Computed values

Task: estimate the r2SCAN with HSE06 band edges result for Y vacancy in Y4Al2O9 [P21/c] (site 4e at 0.41 0.63 0.06, in the growth that favours it most).
Answer: defect formation energy ΔHD,q (q = -3, EF = EV) 11.12 eV

Q: What does r²SCAN give for a neutral S vacancy in thiospinel CuIr2S4 [Fd-3m] (S-rich)?
A: The E_form is 2.5 eV.

Q: What does r2SCAN with HSE06 band edges give for v_{S} in kiddcreekite Cu6SnWS8 (16e site, x = 0.38, y = 0.38, z = 0.38, in the growth limit that most favours the defect) (remark: further charges may be stable)?
A: The defect formation energy at mid-gap is 1.35 eV.

Q: What does r2SCAN with HSE06 band edges give for Eu_{La} in Ba2LaAg5S6 [No. 12]?
A: The E(0/-) - E_VBM is 0.56 eV and the E_CBM - E(0/-) is 1.70 eV.

Task: estimate the r²SCAN result for a dilute Nb impurity in SrRuO3 [No. 62] (remark: it replaces Ru; with a chemical potential of -1.27 eV for the replaced atom).
Answer: enthalpy of solution from the pure element -7.77 eV

Q: What does r2SCAN with HSE06 band edges give for TiAs2O7 [No. 15] (remark: only lower bounds)?
A: The n-type doping limit below the CBM is 0.31 eV.

Q: What does r²SCAN give for an excess electron self-trapped as a small polaron in Ge3Si13 [No. 1] (remark: no self-trapped carrier was found)?
A: The EST is 0.00 eV.

Task: estimate the r²SCAN result for v_{Pb}^0 in Pb2ZrTiO6 [No. 99] (Pb-rich chemical potentials).
Answer: unrelaxed E_form 5.60 eV and ΔM_net 0.0 Bohr magnetons

Task: estimate the r²SCAN result for the v_{O}-Al_{Zr} complex in monoclinic ZrO2.
Answer: E_bind for Al_{Zr}^0 + v_{O}^2+ → (Al_{Zr}–v_{O})^2+ (positive = bound) 0.95 eV, E_bind for Al_{Zr}^- + v_{O}^2+ → (Al_{Zr}–v_{O})^+ (positive = bound) 1.14 eV, E_bind for Al_{Zr}^- + v_{O}^+ → (Al_{Zr}–v_{O})^0 (positive = bound) 0.57 eV and E_bind for Al_{Zr}^- + v_{O}^0 → (Al_{Zr}–v_{O})^- (positive = bound) 0.09 eV

Task: estimate the r²SCAN result for B2 YbZn [Pm-3m].
Answer: distance between the nearest ytterbium and zinc atoms 3.07 Å

Task: estimate the r2SCAN+rVV10 result for a dilute Ti impurity in monoclinic MoTe2 (remark: it replaces Mo; with a chemical potential of -0.87 eV for the replaced atom).
Answer: enthalpy of solution from the pure element -1.81 eV

Q: What does HSE give for the H_{i}-Li_{Zn} complex in InGaZnO4 [No. 10] (ordered mixed crystal) (remark: shallow levels aren't counted)?
A: The maximum stable defect charge q is 1 e and the lowest charge at which the defect is stable is 0 e.

Q: What does r2SCAN on a learned potential's paths give for C diffusion via vacancies in ZrTa3C4 [No. 139] (path: the easiest)?
A: The migration energy is 3.09 eV.

Task: estimate the r2SCAN with HSE06 band edges result for Cl_{S} in rhombohedral β-CuSCN (host decomposition products as atomic reservoirs).
Answer: defect formation energy ΔHD,q (q = +1, EF = EV) 1.80 eV, defect formation energy ΔHD,q (q = 0, EF = EV) 1.13 eV and defect formation energy ΔHD,q (q = -1, EF = EV) 1.89 eV

Task: estimate the r2SCAN+rVV10 with HSE06 band edges result for H_{i} in Ba2MgBi2 [No. 36] (in the growth regime where the defect forms most readily).
Answer: defect formation energy at mid-gap 1.07 eV

Q: What does HSE give for the (-111) facet of C13H13AgN4O3S [No. 2] (outermost layer H (out of C2H), subsurface O (out of OH), a half layer of C2H2, H (out of OH), 2 C (out of C2H) and H, from the bulk band edges)?
A: The electron affinity is 3.1 eV.